L21 Co2FeSi, (110) facet / r2SCAN (remark: on (110), next to Fe) / H2 dissociation barrier relative to the adsorbed molecule at the r2SCAN level 0.09 eV / TS energy for H2 bond scission calculated with the r2SCAN meta-GGA -0.06 eV
Ag1 Cu1 Hg1 Pb1 Te4 in I-4 / r²SCAN+rVV10 / density 7.01 g/cm3 / decomposition energy (negative if stable) 87 meV per atom / E_coh per atom 2.75 eV atom⁻¹ / electronic density of states at the Fermi level N(E_F) 0.20 per eV per atom
Au7 Si4 Y3 in C2/m / r2SCAN / atomic volume 19 Å^3/atom
C3 N1 Ti4 in R-3m, (01-18) facet / the study of adsorption in HSE06+D4 (starting from r²SCAN's structures) / HSE06+D4 adsorption energy of hydrogen -0.41 eV
Al1 O4 Sb1 in Cmmm / HSE06 with spin-orbit coupling where it matters, at 300 K / n-type DOS effective mass m_d* at the HSE06 level 0.32 m_e
BaAl2Si2 in I4/mmm / r2SCAN / magnetic moment 0.0 μB per atom
orthorhombic SnWO4 / HSE06 with spin-orbit coupling where it matters, at 300 K / n-type DOS effective mass m_d* at the HSE06 level 3.19 m_e
Ca3 O7 Ti2 in Cmc2_1, (110) facet, against: water / HSE06, as a correction to r²SCAN+rVV10 / IP_HSE06 6.88 eV / electron affinity (EA) from the HSE06 hybrid functional 2.81 eV